Calculated properties

amorphous GaZnO_x (Ga/Zn = 5/1), O atom (bonded to 3 Ga at 1.81 to 1.96 Å), non-defective cell, melt-quench realization 1; r2SCAN with semicore states (remark: such values missed their lab check; a learned potential made the glass; the sign means little, as η is near 1); C_Q (e²qQ/h) of ¹⁷O: 5.15 MHz
amorphous In-Ga-Zn oxide (In:Ga:Zn = 2:2:1), O atom (bonded to 3 In and 1 Ga; 3.33 Å from the defect) at interstitial H (charge -1; as a hydroxyl; nearest metals Ga at 2.7 Å, Zn at 2.7 Å, In at 2.9 Å, In at 2.9 Å and In at 3.1 Å); HSE06 on r2SCAN geometries (remark: such values missed their lab check; a learned potential made the glass; metals trap two of the electrons, and in HSE06 such forms are almost never as stable as charge +1); C_Q (e²qQ/h) of ¹⁷O: 3.88 MHz